Task: estimate the HSE06 hybrid DFT result for NaSmCoTaO6 in Pmn21 (remark: 4f levels left out).
Answer: theoretical E_gap 3.3 eV

Task: estimate the r2SCAN meta-GGA result for Li2Cu5Zn5 in Pmm2.
Answer: formation energy from the elements -0.1 eV atom⁻¹